Computed values

- Al$_{5}$Co$_{4}$Mn (No. 166): DFT (r2SCAN) mass density 5.93 g/cc, energy above the convex hull of competing phases 45 meV per atom, atomization energy per atom 4.46 eV atom⁻¹, N(E$_{F}$) 0.25 per eV per atom
- Tl3W2O8 (R-3m): DFT (r2SCAN) heat of formation -1.72 eV atom⁻¹
- tantalum(IV) telluride (No. 12): rev-vdW-DF2 cell volume per atom 26.4 Å³ per atom
- Pd$_{3}$Se$_{8}$ (No. 4): DFT (r2SCAN) cell volume per atom 26.0 Å³ per atom